Simulation summary

Hf0.5Zr0.5O2 (polar orthorhombic Pca2₁) doped with Ca on 6.25% of the cation sublattice and charge-balanced by vacancies on 3.12% of O sites, coherent with the (001) plane of the polar phase at -2% biaxial strain, in its own most stable orientation, one SQS supercell (Hf15Zr15Ca2O62) by HSE06 on r2SCAN+rVV10 geometries (remark: not checked against measurements) => computed band gap (counting any defect levels) 5.1 eV
Al(CH3CH(CH2)CH3)(dmap) adsorbed on Al-terminated NiAl(100), dmap: 1-dimethylamino-2-propoxide by r2SCAN+rVV10//rev-vdW-DF2 (remark: the same calculation in rev-vdW-DF2 missed its lab check) => formation energy (against Al(s), CH4(g), H2O(g), NH3(g) and H2(g)) 4.05 eV
half-monolayer (2×1) phase of O in triply coordinated sites on W(110), C atom (in C2H5S; bonded to 3 H and C) of reacted EtSH (split into C2H5S (on W) and H (on W)), θ = 0.88 nm⁻² by PBEsol ΔSCF on r2SCAN+rVV10 geometries (remark: its lab check passed, but had no case like this; other products may be lower) => core-level C 1s binding energy (from the Fermi level, calibrated to one measured line) 284.84 eV
single layer of MoS2, one impact of a neutral 25 eV Cl atom, normally incident, aimed 1.44 Å from one top-layer S atom and 1.89 Å from another, substrate temperature 0 K, depths relative to the highest substrate atom, negative above it by r2SCAN molecular dynamics (remark: the total energy wasn't well conserved; one trajectory, not a mean) => kinetic energy of the slab (at 29.9 fs) 3.99 eV, kinetic energy of the slab (at 39.3 fs) 6.10 eV, kinetic energy of the slab (at 182.4 fs) 7.15 eV, kinetic energy of the slab (at 322 fs) 10.64 eV, kinetic energy of the slab (at 489.9 fs) 11.69 eV, kinetic energy of the slab (at 700.2 fs) 8.59 eV
amorphous InGaZnO4 with 6.9 OH/nm², band of the bend of OH bonded to Ga (the lower in wavenumber of 2 such; one mode per cell) at the reacting site before the step O-H* + O-AlMe2* → (O)2AlMe* + CH4 (earlier: AlMe3 monomer binds at O-H and loses Me as CH4), cell area 1.2 nm² by r2SCAN+rVV10 (remark: such values missed their lab check in r2SCAN+rVV10; one small patch, and a learned potential made the glass; noisy force constants) => harmonic wavenumber 855 cm-1, harmonic wavenumber with D in place of H 622 cm-1
alpha-gallium(III) nitride, platinum interstitial (Pt(i)), charge +1, spin 1/2, about C1 symmetry, nucleus: Pt with 3 N at 1.95 to 2.45 Å and 5 Ga at 2.23 to 2.67 Å, part of the defect and with the most spin by r2SCAN on HSE06 geometries (remark: transition-metal guests' couplings missed their lab check; the orbital term is left out, and may be large; in a test radical the isotropic part was over 25% off the all-electron value) => axial ¹⁹⁵Pt hyperfine coupling b (A∥ = a + 2b) -151 MHz
reaction NiCp(NO)* → Ni(Cp)* + NO* on Ni/Si-terminated NiSi(111) precovered with 5.2 Cl per nm², surface cell area 1.16 nm² by RPBE//rev-vdW-DF2 (remark: the layer rearranges into a higher form than its reference, and a lower one may exist; the search may have missed a lower arrangement of the layer) => energy of the transition state relative to the gas-phase reactant 0.99 eV, energy of the transition state less that on the clean surface, both relative to the gas 2.00 eV
amorphous SiO2 with 4.1 OH/nm², band of the Hf-N stretch of N bonded to two C and Hf (mixed with the rock of CH3 bonded to N; symmetric N-C stretch of CH3 bonded to N; one mode per cell) at the reacting site before the step O-H* + (O)2Hf(C5H5)(NMe2)* → (O)3Hf(C5H5)* + HNMe2 (earlier: HfCp(NMe2)3 binds at O-H and loses NMe2 as HNMe2, then the grafted group loses NMe2 as HNMe2 to another O-H), cell area 1.5 nm² by r2SCAN+rVV10 (remark: such values missed their lab check in r2SCAN+rVV10; one small patch, and a learned potential made the glass) => harmonic wavenumber 550 cm-1, harmonic wavenumber with D in place of H 488 cm-1
amorphous gallium zinc oxide with an atomic Ga:Zn ratio of 2:1, Zn atom (bonded to 4 O at 1.91 to 2.03 Å) (the lower in coupling of 2 such), non-defective cell, melt-quench realization 4 by r2SCAN (remark: such values missed their lab check; a learned potential made the glass; the sign means little, as η is near 1) => quadrupole coupling C_Q of ⁶⁷Zn -15.7 MHz, field-gradient asymmetry η 0.92
amorphous Al2O3 with 7.2 OH groups/nm², O atom (bonded to C and Hf; O-C 1.43 Å, O-Hf 1.97 Å; one of 2 alike) of intact adsorbed Hf(OtBu)4, θ = 0.45 nm⁻² by r2SCAN+rVV10 (remark: one small patch, and a learned potential made the glass; the surface is metastable, as it has a lower form; partly dissociated, with a bond stretched by over 18%; a bond of the surface opens) => height above the adsorbate-free surface's top heavy atom 0.6 Å
the aqueous cleavage of the Si-Si bond of Si(OH)-Si at a corner of a ten-atom cage cut from silicon and capped with H, as on a (111) face (a cluster model of silicon) by OH⁻, 3 further explicit waters, etchant at 1 mol/L, associative path by ωB97M-V/SMD//B3LYP-D4 (remark: this method missed its lab check) => electronic energy of the reactant complex relative to the separated reactants -82.3 kJ/mol, electronic energy of the first transition state relative to the separated reactants (Si-O forms and H transfer) -32.7 kJ/mol, electronic energy of the intermediate relative to the separated reactants (adduct) -67.3 kJ/mol, electronic energy of the second transition state relative to the separated reactants (Si-Si breaks and H transfer) -25.8 kJ/mol, electronic energy of the product complex relative to the separated reactants -145.2 kJ/mol
C (space group Fd-3m), Be on C's site, charge +1, spin 3/2, about Td symmetry, nucleus: C with 4 C at 1.54 Å, 4.36 Å from the atom with the most spin, mean of 12 alike by PBEsol on HSE06 geometries => isotropic ¹³C hyperfine coupling a -0.85 MHz, axial ¹³C hyperfine coupling b (A∥ = a + 2b) 0.22 MHz, net spin on the atom (in its Voronoi cell) 0.004 electrons